Computed values

formula; symmetry; system; functional; remark; result
SmAsTe; Pnma; -; HSE06+D3; 4f levels left out; "calculated smallest valence-to-conduction band separation at the same k-point 0.55 eV; calculated energy gap including spin-orbit interaction 0.38 eV"
Al₄Fe₉La₆As; I4/mcm; -; DFT-r2SCAN; -; bulk modulus 63 GPa
TiTaC2; R-3m; -; RPA on RPBE's orbitals, for r2SCAN+rVV10's lowest face; -; surface energy γ (RPA) 2.03 J m⁻²
Be₁₅Zn₁₆HgTe₃₂; I4̄m2; -; HSEsol; -; net magnetic moment μ 0.00 μB/atom
ZrNd₄N₅; I4; -; DFT-r2SCAN; -; atomic volume 16.1 Å³ per atom
GaSiSe; R3̄m; -; DFT-PBEsol; -; "crystal density 4.20 g/cc; energy relative to the most stable decomposition products 6 meV atom⁻¹"
MnAgF₄(001); P2₁/c; -; r2SCAN+U; -; surface energy 0.46 J m⁻²
Mo2RuB2; Pnnm; (031) surface; DFT-r2SCAN; -; surface energy 2.85 J m⁻²